hybrid DFT (HSE06) gives an O vacancy close to the o-Hf₀.₅Zr₀.₅O₂(100)/a-Al₂O₃ heterointerface (interface 1, depth 4.2 Å into a-Al₂O₃, 3 aluminum neighbors) (remark: one site in one model; a metastable level; this method missed its lab check) a transition level above valence band of orthorhombic Hf0.5Zr0.5O2 (+1/0) of 3.60 eV, a transition level below conduction band of orthorhombic Hf0.5Zr0.5O2 (+1/0) of 1.96 eV, a transition level above valence band of amorphous Al2O3 (+1/0) of 3.12 eV and a transition level below conduction band of amorphous Al2O3 (+1/0) of 2.32 eV.